First-principles data

Task: estimate the GGA-PBEsol result for LaGdCuO₄ (Cmmm).
Answer: ρ 7.593 g cm⁻³, mean distance to the closest neighbouring atom 2.144 Å, a-axis length 5.524 Å, cell length b 12.14 Å and c-axis length 5.528 Å

Q: What does r²SCAN give for anti-CdI2-type Ag₂O ((0001) in-plane biaxial strain of +4.5%)?
A: The lowest q = 0 optical phonon frequency ν_opt (minus sign if imaginary) is 132.6 1/cm.

Q: What does optB88-vdW give for WMoP₂I₂ (Pmc2₁) (pressure: 2 GPa)?
A: The mean atomic volume is 22.5 A^3/atom.

Q: What does AM05 give for Rh₃PtNi₂Al₆ (P4mm) ((001) in-plane biaxial strain of -2.25%)?
A: The density of states within about 0.4 eV of the Fermi energy is 0.359 states/eV per atom, the elastic strain energy is 5.089 meV per atom and the mean in-plane stress (negative in compression) is -3.022 GPa.

Q: What does PBE+U give for RbEu₂Ta₃O₁₀ (P4/mmm)?
A: The largest local magnetic moment (spin contribution) is 6.720 μB.

Task: estimate the vdW-DF-cx result for FeNbTe₃ (P2₁/m) (AFM, alternating (010) planes) (remark: doubtful: it includes the strain energy of another functional's geometry).
Answer: energy relative to the ferromagnetically initialized state 71.58 meV per Fe atom

Task: estimate the PET-OMAD-S (machine-learned potential) result for hexagonal Ta₅Si₃ (P6₃/mcm) ((0001) in-plane biaxial strain of +2%).
Answer: elastic strain energy 16.51 meV per atom and mean in-plane stress (negative in compression) 8.124 GPa

Q: What does PET-OMAD-S (machine-learned potential) give for GaNbTe₂ (P-3m1)?
A: The Hill-averaged shear modulus GH is 15.65 GPa, the Young's modulus (Voigt–Reuss–Hill average) is 41.77 GPa, the elastic tensor component C11 is 62.14 GPa, the elastic tensor component C12 is 23.08 GPa, the elastic tensor component C13 is 38.92 GPa and the elastic tensor component C33 is 53.36 GPa.

Q: What does GGA-PBEsol give for Cs2SiTe4 (P-1)?
A: The computed band gap Eg is 1.19 eV.

Q: What does GGA-PBEsol give for Si₂GeO₆ (C222) (uniaxially strained by -2% along [100])?
A: The me* is 0.54 m0.

Q: What does LDA give for LiAlTi₂O₆ (Pmm2) (pressure: 6 GPa) (remark: doubtful)?
A: The me* is 3.81 m0.

Task: estimate the MACE-MPA-0 (machine-learned potential) result for MoRu (P-6m2) (-1% uniaxial strain along [11-20]).
Answer: mean atomic volume 14.8 A^3/atom

Task: estimate the r²SCAN result for WRu₃O₈ (P2/m) ((001) in-plane biaxial strain of +3%).
Answer: a-axis length 4.721 Å, cell length b 3.146 Å, c-axis length 8.794 Å, ρ 7.819 g cm⁻³, mean distance to the closest neighbouring atom 1.939 Å and shortest O–X distance (X in the first shell) 1.903 Å

Task: estimate the GGA-PBE result for Co₂PdSi₆ (P-3m1).
Answer: density of states within about 0.2 eV of the Fermi energy 0.249 states/eV per atom

Q: What does PET-MAD-S 1.6 (machine-learned potential) give for ordered HgS₀.₂Te₀.₈ (I4/mmm)?
A: The Hill-averaged shear modulus GH is 18.53 GPa, the Young's modulus (Voigt–Reuss–Hill average) is 49.47 GPa, the elastic tensor component C11 is 77.74 GPa, the elastic tensor component C12 is 37.12 GPa, the elastic tensor component C13 is 37.78 GPa and the elastic tensor component C33 is 69.85 GPa.

Q: What does GGA-PBEsol give for Al₂TaNbO₈ (P2)?
A: The mean Al-site bond distance (CN = 6) is 1.917 Å.